DFT results

## Ni₂CrWO₈ (Pmmn), (101) surface
r²SCAN results
surface energy γ: 0.57 J m⁻²

## Ta₅Ge₃ (I4/mcm)
G0W0@r²SCAN results
G0W0 electron lifetime at 2 eV: 9.3 fs
electron IMFP at 2 eV (G0W0): 2.5 nm
electron IMFP at 5 eV (G0W0): 0.6 nm
quasihole lifetime at 2 eV from one-shot GW: 14.4 fs
G0W0 hole inelastic mean free path at 2 eV: 2.8 nm

## La₂(SO₄)(SeO₃)₂ (C2/c)
r²SCAN results
volume: 14.3 Å3/atom

## In₃S₄ (P3̄m1)
r²SCAN results
formation enthalpy: -0.64 eV atom⁻¹

## FeAu₂CrO₄ (R3̄m)
r²SCAN+U results
density: 9.56 g cm⁻³
energy relative to the most stable decomposition products: 13 meV per atom

## Al6WO12 (R-3)
r²SCAN results
calculated band gap: 3.55 eV

## chalcopyrite ZnSnP₂
DD-r²SCANH with spin-orbit coupling results
excess of the smallest direct bandgap over the fundamental bandgap at the DD-r2SCANH level: 0.00 eV

## Be₂SiO₄ (I4̄2d), temperature: 300, mass of: Si, mass: 72.6
Boltzmann equation in r²SCAN, with Si's mass set to 72.6 results
average lattice thermal conductivity at 300 K (BTE, r2SCAN) with the atomic mass of one element changed: 66.21 W m-1 K-1
maximum directional κL at 300 K from the r2SCAN phonon Boltzmann transport equation with one element's mass modified: 67.75 W m-1 K-1
κ_lat along the lowest-conductivity axis (T = 300 K, BTE, r²SCAN, mass of one atomic species changed): 65.43 W m-1 K-1
ratio of κph along the most conductive direction to that along the least conductive at 300 K with one element assigned a different mass (Boltzmann transport, r²SCAN meta-GGA): 1.04
orientationally averaged lattice thermal conductivity κl at 300 K with monoisotopic elements and mass substitution on one species (Peierls–Boltzmann equation, r2SCAN): 68.45 W m-1 K-1
mean phonon Γ/ω at 300 K (r2SCAN BTE, atomic mass of one species altered): 0.34 %